free-standing (111) slab of polar orthorhombic (Pca21) ZrO2 with 2 cation layers, P ∥ c, 4 H2O(ads) per face and 1 H⁺ transferred (+ face → − face) per 46 Å² cell by r2SCAN+rVV10 (remark: not checked against measurements) -> mean bond length of O bound to 3 cations (at the polarization's positive face) 2.14 Å, mean Bader charge of O bound to 3 cations (at the polarization's positive face) -1.32 e, mean bond length of O bound to 4 cations (at the polarization's positive face) 2.17 Å, mean Bader charge of O bound to 4 cations (at the polarization's positive face) -1.34 e, mean bond length of OH bound to 1 cation (at the polarization's positive face) 2.12 Å, mean Bader charge of OH bound to 1 cation (at the polarization's positive face) -0.68 e
free-standing (101) slab of polar orthorhombic (Pca21) HfO2 with 8 cation layers, P ∥ c, 2 H2O(ads) per face and 1 H⁺ transferred (+ face → − face) per 36 Å² cell by r2SCAN+rVV10 (remark: not checked against measurements) -> mean bond length of O bound to 3 cations (at the polarization's negative face) 2.11 Å, mean Bader charge of O bound to 3 cations (at the polarization's negative face) -1.31 e, mean bond length of OH bound to 1 cation (at the polarization's negative face) 2.07 Å, mean Bader charge of OH bound to 1 cation (at the polarization's negative face) -0.70 e, mean bond length of OH bound to 2 cations (at the polarization's negative face) 2.19 Å, mean Bader charge of OH bound to 2 cations (at the polarization's negative face) -0.70 e
free-standing (-111) slab of monoclinic (P21/c) Hf0.5Zr0.5O2 with 5 cation layers, Hf/Zr alternating plane by plane, after adsorption of 3 H2O per side per 44 Å² cell by r2SCAN+rVV10 (remark: not checked against measurements) -> mean bond length of O bound to 3 cations (at the surface) 2.12 Å, mean Bader charge of O bound to 3 cations (at the surface) -1.32 e, mean bond length of O bound to 4 cations (at the surface) 2.18 Å, mean Bader charge of O bound to 4 cations (at the surface) -1.35 e, mean bond length of OH bound to 1 cation (at the surface) 2.21 Å, mean Bader charge of OH bound to 1 cation (at the surface) -0.70 e